## ScZr5Ni6 (Immm)
r2SCAN results
states at the Fermi level per eV per atom of its element (Sc 3d): 0.57
states at the Fermi level per eV per atom of its element (Zr 4d): 0.95
states at the Fermi level per eV per atom of its element (Ni 3d): 0.52

## C$_2$H$_8$Br$_2$CdN$_4$S$_2$ (#62)
r²SCAN+rVV10 results
electrons per atom (filled shells, H 1s): 0.5
band centre from the valence band top (filled shells, H 1s): -7.98 eV
electrons per atom (filled shells, S 3p): 4.5
band centre from the valence band top (filled shells, S 3p): -1.61 eV
electrons per atom (filled shells, Br 4p): 5.7
band centre from the valence band top (filled shells, Br 4p): -1.41 eV